| formula | system | functional | remark | C_Q (e²qQ/h) of ²H [MHz] | quadrupolar asymmetry parameter ηQ |
|---|---|---|---|---|---|
| amorphous oxide with a metal composition of In:Ga:Zn = 4:1:1 | H atom (neighbours In at 1.86 Å (which has 5 O), In at 1.89 Å (5 O); nearest O at 2.33 and 2.45 Å) at an O vacancy with one H 4.1 Å away (charge -1; as H on metal; the missing O was bonded to 3 In and 1 Ga; the metals nearest to the vacant site are In at 1.6 Å, In at 1.7 Å, In at 2.5 Å, In at 3.3 Å and In at 3.4 Å) | HSE06 on r2SCAN geometries | such values missed their lab check, which had only other elements; a learned potential made the glass; it may ionize in a larger cell; metals trap two of the electrons, and in HSE06 such forms are almost never as stable as charge +1 | 0.053 | 0.55 |
| amorphous In-Ga-Zn oxide (In:Ga:Zn = 2:1:3) | H atom (of a hydroxyl; nearest O at 1.012 and 1.62 Å; its O has Ga at 1.91 Å (which has 4 O), Zn at 2.23 Å (5 O), In at 2.30 Å (6 O)) at interstitial H (charge +1; as a hydroxyl; nearest metals Ga at 2.2 Å, Zn at 2.4 Å, Zn at 2.6 Å, Ga at 2.9 Å and In at 2.9 Å) | LAK on r2SCAN geometries | such values missed their lab check, which had only other elements; a learned potential made the glass | 0.165 | 0.06 |
| amorphous oxide with a metal composition of In:Ga:Zn = 2:3:1 | H atom (of a hydroxyl; nearest O at 0.974 and 2.01 Å; its O has Zn at 1.97 Å (which has 4 O), In at 2.14 Å (5 O), In at 2.55 Å (6 O)) at interstitial H (charge +1; as a hydroxyl; nearest metals Zn at 2.3 Å, Ga at 2.6 Å, In at 2.6 Å, In at 2.7 Å and Ga at 2.9 Å) | r²SCAN | such values missed their lab check, which had only other elements; a learned potential made the glass | 0.267 | 0.04 |
| a-In2O3 | H atom (neighbours In at 1.88 Å (which has 4 O), In at 1.93 Å (5 O); nearest O at 2.67 and 2.71 Å) at an O vacancy holding one H (charge +1; as H on metal; the missing O was bonded to 4 In; nearest metals In at 1.9 Å, In at 2.2 Å, In at 2.2 Å, In at 2.7 Å and In at 3.4 Å) | r²SCAN | such values missed their lab check, which had only other elements; a learned potential made the glass | 0.055 | 0.28 |
| amorphous In-Zn oxide (In:Zn = 1:1) | H atom (neighbours Zn at 1.59 Å (which has 3 O), Zn at 1.78 Å (3 O); nearest O at 2.58 and 2.63 Å) at an O vacancy with one H 2.2 Å away (charge -1; as H on metal; the missing O was bonded to 2 In and 1 Zn; the metals nearest to the vacant site are In at 1.6 Å, In at 1.8 Å, Zn at 2.3 Å, In at 3.2 Å and In at 3.3 Å) | r²SCAN | such values missed their lab check, which had only other elements; a learned potential made the glass; the structure isn't a minimum in HSE06; it may ionize in a larger cell; metals trap two of the electrons, and in HSE06 such forms are almost never as stable as charge +1 | 0.053 | 0.59 |
| amorphous ternary oxide containing gallium and zinc in a mole ratio of 1 to 1 | H atom (of a hydroxyl; nearest O at 0.983 and 1.73 Å; its O has Ga at 2.02 Å (which has 6 O), Zn at 2.11 Å (3 O), Zn at 2.12 Å (4 O)) at interstitial H (charge -1; as a hydroxyl; nearest metals Zn at 2.2 Å, Zn at 2.3 Å, Ga at 2.4 Å, Ga at 2.5 Å and Zn at 2.6 Å) | HSE06 on r2SCAN geometries | such values missed their lab check, which had only other elements; a learned potential made the glass; metals trap two of the electrons; includes a lasting rearrangement of the glass | 0.232 | 0.07 |
| InGaZnO4 in a low-density amorphous state at 4.75 g/cm³ | H atom (neighbours In at 1.74 Å (which has 4 O); nearest O at 2.63 and 3.11 Å; H at 1.71 Å) at two interstitial H from a split H2 (charge 0; as one H on metal and a hydroxyl; the metals nearest to either H are In at 1.7 Å, Zn at 2.4 Å, Zn at 2.4 Å, In at 2.8 Å and Zn at 3.4 Å) | HSE06 on r2SCAN geometries | such values missed their lab check, which had only other elements; a learned potential made the glass; the structure isn't a minimum in HSE06 | 0.059 | 0.14 |
| amorphous oxide with a metal composition of In:Ga:Zn = 1:3:2 | H atom (of a hydroxyl; nearest O at 0.969 and 2.82 Å; its O has Ga at 1.86 Å (which has 4 O), Zn at 2.07 Å (5 O)) at interstitial H (charge -1; as a hydroxyl; nearest metals Ga at 2.3 Å, Zn at 2.5 Å, Zn at 3.0 Å, In at 3.2 Å and Zn at 3.4 Å) | HSE06 on r2SCAN geometries | such values missed their lab check, which had only other elements; a learned potential made the glass; metals trap two of the electrons, and in HSE06 such forms are almost never as stable as charge +1 | 0.294 | 0.09 |
| amorphous In-Zn oxide (In:Zn = 1:2) | H atom (of a hydroxyl; nearest O at 1.000 and 1.71 Å; its O has Zn at 1.96 Å (which has 4 O), Zn at 2.18 Å (5 O), In at 2.28 Å (6 O)) at interstitial H (charge -1; as a hydroxyl; nearest metals Zn at 2.5 Å, Zn at 2.7 Å, In at 2.8 Å, Zn at 2.8 Å and In at 3.1 Å) | r²SCAN | such values missed their lab check, which had only other elements; a learned potential made the glass; it may ionize in a larger cell; metals trap two of the electrons, and in HSE06 such forms are almost never as stable as charge +1; includes a lasting rearrangement of the glass | 0.194 | 0.03 |
| amorphous ternary oxide containing gallium and zinc in a mole ratio of 5 to 1 | H atom (neighbours Ga at 1.55 Å (which has 3 O), Zn at 2.02 Å (4 O); nearest O at 2.69 and 2.70 Å) at interstitial H (charge -1; as H on metal; nearest metals Ga at 1.5 Å, Zn at 2.0 Å, Ga at 3.0 Å, Ga at 3.3 Å and Ga at 3.3 Å) | r²SCAN | such values missed their lab check, which had only other elements; a learned potential made the glass; usually not the lowest form at this charge; includes a lasting rearrangement of the glass | 0.078 | 0.16 |
| amorphous In-Ga-Zn oxide (In:Ga:Zn = 4:2:3) | H atom (of a hydroxyl; nearest O at 0.978 and 2.08 Å; its O has In at 2.15 Å (which has 5 O), In at 2.34 Å (6 O), In at 2.52 Å (5 O)) at interstitial H (charge +1; as a hydroxyl; nearest metals In at 2.6 Å, In at 2.7 Å, In at 2.8 Å, In at 2.9 Å and Ga at 3.1 Å) | HSE06 on r2SCAN geometries | such values missed their lab check, which had only other elements; a learned potential made the glass | 0.261 | 0.06 |
| amorphous In-Ga-Zn oxide (In:Ga:Zn = 5:1:3) | H atom (neighbours Zn at 1.73 Å (which has 4 O), In at 1.96 Å (5 O); nearest O at 2.51 and 2.61 Å) at an O vacancy holding one H (charge -1; as H on metal; the missing O was bonded to 1 In, 1 Ga and 1 Zn; nearest metals Zn at 1.5 Å, In at 2.1 Å, Ga at 2.5 Å, Zn at 3.3 Å and Zn at 3.4 Å) | r²SCAN | such values missed their lab check, which had only other elements; a learned potential made the glass; it may ionize in a larger cell; metals trap two of the electrons, and in HSE06 such forms are almost never as stable as charge +1 | 0.035 | 0.88 |
| amorphous oxide with a metal composition of In:Ga:Zn = 1:2:1 | H atom (neighbours Ga at 1.60 Å (which has 4 O), Ga at 2.05 Å (3 O); nearest O at 2.67 and 2.71 Å) at an O vacancy holding one H (charge -1; as H on metal; the missing O was bonded to 1 In and 2 Ga; nearest metals Ga at 1.7 Å, Ga at 2.1 Å, Ga at 2.5 Å, In at 3.2 Å and In at 3.4 Å) | r²SCAN | such values missed their lab check, which had only other elements; a learned potential made the glass; metals trap two of the electrons, and in HSE06 such forms are almost never as stable as charge +1; includes a lasting rearrangement of the glass | 0.075 | 0.12 |
| amorphous oxide with a metal composition of In:Ga:Zn = 3:1:1 | H atom (neighbours Ga at 1.56 Å (which has 3 O), In at 2.23 Å (5 O); nearest O at 2.56 and 2.61 Å) at an O vacancy holding one H (charge +1; as H on metal; the missing O was bonded to 2 In, 1 Ga and 1 Zn; nearest metals Ga at 1.7 Å, In at 2.2 Å, In at 2.3 Å, Zn at 2.7 Å and Ga at 3.2 Å) | LAK on r2SCAN geometries | such values missed their lab check, which had only other elements; a learned potential made the glass; includes a lasting rearrangement of the glass | 0.092 | 0.11 |
| amorphous oxide with a metal composition of In:Ga:Zn = 1:4:1 | H atom (neighbours Ga at 1.61 Å (which has 3 O), Ga at 2.05 Å (4 O); nearest O at 2.51 and 2.55 Å) at an O vacancy holding two H (charge +2; as one H on metal and a hydroxyl; the missing O was bonded to 2 Ga and 1 Zn; nearest metals Ga at 1.8 Å, Ga at 1.9 Å, Zn at 2.6 Å, Ga at 2.9 Å and Ga at 3.7 Å) | HSE06 on r2SCAN geometries | such values missed their lab check, which had only other elements; a learned potential made the glass | 0.082 | 0.03 |
| amorphous ternary oxide containing indium and gallium in a mole ratio of 1 to 5 | H atom (of a hydroxyl; nearest O at 0.993 and 1.66 Å; its O has Ga at 1.88 Å (which has 5 O), Ga at 1.95 Å (4 O); H at 2.00 Å) at an O vacancy with two H 4.0 and 5.8 Å away (charge +2; as one H on metal and a hydroxyl; the missing O was bonded to 3 Ga; the metals nearest to the vacant site are Ga at 2.1 Å, Ga at 2.2 Å, Ga at 2.6 Å, Ga at 2.8 Å and Ga at 3.0 Å) | r²SCAN | such values missed their lab check, which had only other elements; a learned potential made the glass; includes a lasting rearrangement of the glass | 0.201 | 0.02 |
| amorphous ternary oxide containing gallium and zinc in a mole ratio of 1 to 5 | H atom (neighbours Zn at 1.77 Å (which has 2 O), Zn at 1.95 Å (4 O), Zn at 2.05 Å (2 O); nearest O at 2.55 and 2.73 Å) at an O vacancy with one H 2.6 Å away (charge -1; as H on metal; the missing O was bonded to 1 Ga and 2 Zn; the metals nearest to the vacant site are Zn at 1.4 Å, Zn at 1.5 Å, Zn at 1.8 Å, Ga at 2.5 Å and Zn at 2.9 Å) | HSE06 on r2SCAN geometries | such values missed their lab check, which had only other elements; a learned potential made the glass; it may ionize in a larger cell; metals trap two of the electrons, and in HSE06 such forms are almost never as stable as charge +1 | 0.032 | 0.58 |
| amorphous In-Zn oxide (In:Zn = 1:5) | H atom (neighbours Zn at 1.75 Å (which has 3 O), In at 2.03 Å (4 O); nearest O at 2.79 and 2.82 Å) at an O vacancy holding one H (charge +1; as H on metal; the missing O was bonded to 2 In and 2 Zn; nearest metals Zn at 2.0 Å, Zn at 2.0 Å, In at 2.2 Å, In at 2.9 Å and Zn at 3.2 Å) | LAK on r2SCAN geometries | such values missed their lab check, which had only other elements; a learned potential made the glass | 0.039 | 0.51 |
| amorphous ternary oxide containing indium and zinc in a mole ratio of 5 to 1 | H atom (neighbours Zn at 1.74 Å (which has 4 O), In at 2.00 Å (4 O); nearest O at 2.80 and 2.85 Å) at an O vacancy holding one H (charge +1; as H on metal; the missing O was bonded to 2 In and 1 Zn; nearest metals Zn at 1.9 Å, In at 2.2 Å, In at 2.5 Å, Zn at 3.2 Å and In at 3.2 Å) | r²SCAN | such values missed their lab check, which had only other elements; a learned potential made the glass | 0.040 | 0.57 |
| amorphous ternary oxide containing gallium and zinc in a mole ratio of 2 to 1 | H atom (of a hydroxyl; nearest O at 0.980 and 1.97 Å; its O has Ga at 1.88 Å (which has 4 O), Zn at 2.02 Å (4 O)) at interstitial H (charge +1; as a hydroxyl; nearest metals Ga at 2.4 Å, Zn at 2.4 Å, Ga at 2.6 Å, Ga at 3.1 Å and Ga at 3.3 Å) | HSE06 on r2SCAN geometries | such values missed their lab check, which had only other elements; a learned potential made the glass | 0.251 | 0.04 |
| a-Ga2O3 | H atom (neighbours Ga at 1.59 Å (which has 3 O); nearest O at 2.56 and 2.58 Å) at an O vacancy holding two H (charge 0; as two H on metals; the missing O was bonded to 3 Ga; nearest metals Ga at 1.9 Å, Ga at 2.2 Å, Ga at 2.6 Å, Ga at 2.7 Å and Ga at 2.9 Å) | r²SCAN | such values missed their lab check, which had only other elements; a learned potential made the glass | 0.069 | 0.05 |
| amorphous ternary oxide containing indium and gallium in a mole ratio of 1 to 1 | H atom (neighbours Ga at 1.70 Å (which has 3 O), In at 2.01 Å (5 O); nearest O at 2.40 and 2.55 Å) at an O vacancy holding one H (charge -1; as H on metal; the missing O was bonded to 2 In and 2 Ga; nearest metals Ga at 1.9 Å, In at 2.1 Å, In at 2.2 Å, Ga at 2.3 Å and Ga at 3.6 Å) | r²SCAN | such values missed their lab check, which had only other elements; a learned potential made the glass; metals trap two of the electrons, and in HSE06 such forms are almost never as stable as charge +1 | 0.060 | 0.31 |